First-principles data

Y6ScInN8 (P2/m) (+1% biaxial strain in the (001) plane) was studied in PBE, where its electron effective mass equals 0.25 m_e. When Cu (Fm-3m) is measured, the C11 is 168 GPa (single crystal, 300 K) and the C12 is 122.1 GPa (fcc). Within AM05, fcc Cu is found to have a density of states within about 0.2 eV of the Fermi level of 0.287 states/eV per atom, a mean Fermi velocity of 11.28 10⁵ m/s, an elastic constant C11 of 216.9 GPa and an elastic constant C12 of 152.8 GPa.